Computed values

| Compound | Symmetry | System | Functional | Remark | Result |
|---|---|---|---|---|---|
| NbMoS3Se | P3m1 | - | HSE06+D3(BJ) | - | bulk modulus K 69 GPa |
| Pd7PtIn4 | P-1 | - | SevenNet-0 (machine-learned potential) | - | bulk modulus K 136 GPa |
| Al2S2Se | Imm2 | - | BEEF-vdW | - | heat of formation -1.0 eV per atom |
| In2AlAs3 | Cm | - | HSE06 hybrid DFT | - | calculated band gap 0.0 eV |
| YRhAgZn | F-43m | - | r2SCAN meta-GGA | - | atomic volume 18 Å^3/atom |
| SrMgS2O8 | R-3 | ε_biax = +1.5% in the (0001) plane | DFT (PBEsol) | without LO-TO splitting | highest-frequency Γ mode without LO–TO splitting 1149 cm-1 |
| Cs2VI3F | Immm | - | MS1 | - | calculated band gap 1.3 eV |
| Rh3AuAl4 | P4/mmm | - | PET-OMat-S (machine-learned potential) | - | G_VRH 64.81 GPa; isotropic Young's modulus in the Voigt–Reuss–Hill (VRH) scheme 171.5 GPa; elastic stiffness constant C11 270.8 GPa; elastic stiffness constant C12 106.5 GPa; elastic stiffness constant C13 123.7 GPa; elastic stiffness constant C33 208.9 GPa |
| Rb2ScGaBr6 | R-3 | - | HSE06 hybrid DFT | - | atomic volume 36 Å^3/atom |
| Zn5Cu4 | I4/mmm | - | MACE-MPA-0 (machine-learned potential) | - | bulk modulus K 101 GPa |
| Hf2Se3S | P-3m1 | - | PET-OMat-S+D3(BJ) (machine-learned potential) | - | elastic stiffness constant C44 15.14 GPa; highest phonon frequency at q = 0 for the cell used in the calculation 288.1 cm-1; ΔE_mix vs. P-3m1 HfS2 and P-3m1 HfSe2 3.576 meV/atom; VRH Poisson's ratio 0.207 |
| Ca4Sn2Se7S | Pm | - | SevenNet-0 (machine-learned potential) | - | G_VRH 16.23 GPa; isotropic Young's modulus in the Voigt–Reuss–Hill (VRH) scheme 42.06 GPa; highest phonon frequency at q = 0 for the cell used in the calculation 239.6 cm-1; ΔE_mix vs. Pbam Ca2SnS4 and Pbam Ca2SnSe4 -4.774 meV/atom; VRH Poisson's ratio 0.296; longitudinal sound velocity v_l (polycrystalline) 3.572 km s⁻¹ |